DFT results

1. AlB2N3 (Imm2), -1.5% uniaxial strain along [010], other dimensions held: r²SCAN mean NN distance 1.602 angstrom, smallest first-neighbour distance of aluminum 1.814 angstrom, longest Al–neighbour distance in the first coordination sphere 1.850 angstrom
2. In2Al3PAs4 (I-4m2), +2.4% shear strain between [001] and [100]: r²SCAN mean NN distance 2.474 angstrom, smallest first-neighbour distance of indium 2.601 angstrom, longest In–neighbour distance in the first coordination sphere 2.624 angstrom
3. B3As2Sb (I-4m2), +2.25% shear strain between [001] and [110]: r²SCAN mean NN distance 2.111 angstrom, smallest first-neighbour distance of boron 2.088 angstrom, longest B–neighbour distance in the first coordination sphere 2.235 angstrom
4. rhombohedral Al4C3 (R-3m), +5.4% shear strain between [0001] and [11-20]: r²SCAN mean NN distance 1.957 angstrom, smallest first-neighbour distance of aluminum 1.916 angstrom, longest Al–neighbour distance in the first coordination sphere 2.158 angstrom
5. wurtzite AlN (P63mc), +4.5% shear strain between [1-100] and [11-20]: r²SCAN mean NN distance 1.879 angstrom, smallest first-neighbour distance of aluminum 1.879 angstrom, longest Al–neighbour distance in the first coordination sphere 1.899 angstrom
6. GeSe (P3m1), on the lattice of GeS: rVV10 mean NN distance 2.565 angstrom, average distance from the Se site to its 3 nearest neighbors 2.565 angstrom
7. BaZnOSe (P3m1), on the lattice of BaZnOTe: r²SCAN mean NN distance 2.270 angstrom, average distance from the Se site to its 3 nearest neighbors 2.654 angstrom
8. OsOBr2 (Immm), on the lattice of OsOCl2: r2SCAN+D3(BJ) mean NN distance 2.164 angstrom, average distance from the Br site to its 2 nearest neighbors 2.485 angstrom
9. VMgCaI6 (P312), +2% biaxial strain in the (0001) plane, other dimensions held: HSE06+D3 mean NN distance 2.931 angstrom, smallest first-neighbour distance of magnesium 2.953 angstrom, longest Mg–neighbour distance in the first coordination sphere 2.953 angstrom
10. AgCu2 (P4/nmm), on the lattice of Cu2Sn: r²SCAN mean NN distance 2.549 angstrom, average distance from the Ag site to its 9 nearest neighbors 2.769 angstrom
11. Cu2HgSnTe4 (I-42m), +0.75% shear strain between [110] and [001]: r²SCAN mean NN distance 2.642 angstrom, smallest first-neighbour distance of mercury 2.847 angstrom, longest Hg–neighbour distance in the first coordination sphere 2.847 angstrom
12. LuInGa2N4 (P3m1), on the lattice of ScInGa2N4: r²SCAN mean NN distance 1.996 angstrom, average distance from the Lu site to its 4 nearest neighbors 2.123 angstrom
13. TiTaMg2 (P4/mmm), on the lattice of TiTaIn2: r²SCAN mean NN distance 2.948 angstrom, average distance from the Mg site to its 12 nearest neighbors 3.002 angstrom
14. Pb3Mg3Se5Te (P3m1), on the lattice of Mg3Cd3Se5Te: r²SCAN mean NN distance 2.625 angstrom, average distance from the Pb site to its 4 nearest neighbors 2.868 angstrom
15. TaTi2Mg (Cmmm), on the lattice of MgSc2Ta: r²SCAN mean NN distance 2.917 angstrom, average distance from the Ti site to its 12 nearest neighbors 3.159 angstrom
16. NiCo2Mo3 (P-6m2), on the lattice of Mo3Ru2Ni: r²SCAN mean NN distance 2.675 angstrom, average distance from the Co site to its 12 nearest neighbors 2.715 angstrom